First-principles data

Crystal & Space group & experimental value & Method & Formation enthalpy [eV/atom] \\
\hline
tetragonal Fe2Ni3 & P4/mmm, tetragonal & - & r2SCAN meta-GGA & -0.11 \\
B2 LaMg & - & formation enthalpy -5.7 kcal/mol, or -0.124 eV/atom (298 K) & r2SCAN meta-GGA & -0.12 \\
L10 HgTi & P4/mmm, tetragonal & - & DFT-LDA & -0.17 \\
cobalt blue (Al2CoO4) & - & formation enthalpy -1947 kJ/mol (298 K) & HSE06 hybrid DFT & -2.74 \\
monoclinic GaSr4Zn3 & Pm, monoclinic & - & r2SCAN meta-GGA & -0.27 \\
trigonal Ni4O9Ta2 & P-3c1, trigonal & - & r2SCAN meta-GGA & -2.06 \\
quadruple perovskite Cu3Fe4GdO12 & - & - & r2SCAN+U & -1.56 \\
Pt3Pb2Se2 & R-3m & - & r2SCAN+rVV10 & -0.33 \\
orthorhombic CuNi3O6 & Cmmm, orthorhombic & - & r2SCAN meta-GGA & -0.94 \\
CoRh & P4/mmm & - & r2SCAN meta-GGA & 0.02 \\
monoclinic CuNbO3 & C2/m, monoclinic & - & r2SCAN meta-GGA & -2.14 \\
CV2Zn MAX phase & - & - & r2SCAN meta-GGA & -0.43 \\
orthorhombic B3Ba5IO9 & C2221, orthorhombic & - & PBE0 & -2.83 \\
orthorhombic FeIrMg & Imma, orthorhombic & - & r2SCAN meta-GGA & -0.23 \\
rhombohedral CaSb2Te4 & R-3m, rhombohedral & - & HSEsol & -0.58 \\
Fe2O2(TeO3) & P21/c & - & r2SCAN+U & -1.50 \\